Simulation summary

crystal  theory  remark  site-to-site jump frequency per path along the easiest direction at 25 °C [s⁻¹]  site-to-site jump frequency per path along the easiest direction at 100 °C [s⁻¹]  site-to-site jump frequency per path along the easiest direction at 250 °C [s⁻¹]  site-to-site jump frequency per path along the easiest direction at 400 °C [s⁻¹]
a single Ni adatom on Al(111)  transition-state theory on r²SCAN+rVV10  this method missed its lab check on barriers; only a scale, as the barrier is under 3 kT  2.6e+11  4.3e+11  7.4e+11  1e+12